Calculated properties

According to ωB97X-D3(BJ), gaseous Fe(iPr-amd)2⁻ (quartet, anion of: bis(N,N'-diisopropylacetamidinato)iron) (remark: more diffuse functions might bind the anion more; the ion is at best metastable) has a shortest distance from the central iron atom to a ligand nitrogen atom of 2.161 Å, a longest Fe–N distance from the central atom to a ligand of 2.170 Å, a N-Fe-N bond angle (min.) of 62 ° and a max. bond angle N-Fe-N of 143 °.